formula & system & method & remark & elastic constant C44 [GPa] & elastic constant C55 [GPa] & elastic constant C66 [GPa] \\
\hline
polar orthorhombic (Pca21) HfO$_2$ & single-domain (101) epitaxial film at 0% in-plane biaxial strain, 1 ∥ long axis, 3 ∥ polarization defined relative to the fluorite phase & PBEsol & not checked against measurements & 92 & 93 & 135 \\
Ti-alloyed polar Pca2₁ HfO$_2$ with Ti on 9.38% of cation sites & stress-free, one Hf$_{29}$Ti$_3$O$_{64}$ SQS, monodomain, 1 = long axis, 3 = polarization direction with fluorite as the nonpolar reference & HSE06 & not checked against measurements & 91 & 68 & 120 \\
polar Pca2₁ phase of ZrO$_2$ with 6.25 cat.% Lu and compensating vacancies on 1.56% of O sites & (111)-oriented film, ε = 0% (biaxial), one Zr$_{30}$Lu$_2$O$_{63}$ special quasirandom structure, monodomain, x1 along the long cell axis, x3 along P referenced to fluorite & r2SCAN+rVV10 & not checked against measurements & 81 & 79 & 113 \\
polar Pca2₁ phase of ZrO$_2$ with 6.25 cat.% Y and compensating vacancies on 1.56% of O sites & (111)-oriented film, ε = -2% (biaxial), one Zr$_{30}$Y$_2$O$_{63}$ special quasirandom structure, monodomain, x1 along the long cell axis, x3 along P referenced to fluorite & LDA & not checked against measurements & 81 & 84 & 120 \\
polar orthorhombic (Pca21) ZrO2 with La on 12.5% of the cation sites and compensating vacancies on 3.12% of the O sites & stress-free, one quasi-random Zr28La4O62 cell, single domain, axis 1 the long one and 3 along the polarization as counted from fluorite & r2SCAN+rVV10 & not checked against measurements; the polar phase is strongly distorted & 68 & 59 & 77 \\
polar orthorhombic (Pca21) ZrO2 with Dy on 18.8% of the cation sites and compensating vacancies on 4.69% of the O sites & stress-free, one quasi-random Zr26Dy6O61 cell, single domain, axis 1 the long one and 3 along the polarization as counted from fluorite & r2SCAN+rVV10 & not checked against measurements; the polar phase is strongly distorted; a more distorted form of the stress-free polar phase is lower & 64 & 56 & 73 \\
polar Pca2₁ phase of Hf$_{0.5}$Zr$_{0.5}$O$_2$ with 6.25 cat.% La and compensating vacancies on 1.56% of O sites & (111)-oriented film, ε = +1% (biaxial), one Hf$_{15}$Zr$_{15}$La$_2$O$_{63}$ special quasirandom structure, monodomain, x1 along the long cell axis, x3 along P referenced to fluorite & r2SCAN & not checked against measurements & 81 & 66 & 101 \\
Si-alloyed polar Pca2₁ ZrO$_2$ with Si on 6.25% of cation sites & (001)-oriented film, ε = -2% (biaxial), one Zr$_{30}$Si$_2$O$_{64}$ special quasirandom structure, monodomain, x1 along the long cell axis, x3 along P referenced to fluorite & r2SCAN & not checked against measurements & 76 & 45 & 101 \\
Ce-alloyed polar Pca2₁ ZrO$_2$ with Ce on 6.25% of cation sites & (001)-oriented film, ε = +3% (biaxial), one Zr$_{30}$Ce$_2$O$_{64}$ special quasirandom structure, monodomain, x1 along the long cell axis, x3 along P referenced to fluorite & LDA & not checked against measurements & 78 & 64 & 91 \\
Pca2₁ HfO$_2$ with Al on 6.25% and Nb on 6.25% of the cation sites & stress-free, one Hf$_{28}$Al$_2$Nb$_2$O$_{64}$ SQS, monodomain, 1 = long axis, 3 = polarization direction with fluorite as the nonpolar reference & PBEsol & not checked against measurements & 85 & 78 & 118 \\
polar Pca2₁ phase of ZrO$_2$ with 6.25 cat.% Sc and compensating vacancies on 1.56% of O sites & (001)-oriented film, ε = +1% (biaxial), one Zr$_{30}$Sc$_2$O$_{63}$ special quasirandom structure, monodomain, x1 along the long cell axis, x3 along P referenced to fluorite & r2SCAN+rVV10 & not checked against measurements & 79 & 74 & 105 \\
polar orthorhombic (Pca21) Hf0.5Zr0.5O2 with Mg on 3.12% of the cation sites and compensating vacancies on 1.56% of the O sites & (001) film at +3% biaxial strain, one quasi-random Zr16Hf15MgO63 cell, single domain, axis 1 the long one and 3 along the polarization as counted from fluorite & r2SCAN+rVV10 & not checked against measurements & 76 & 48 & 85 \\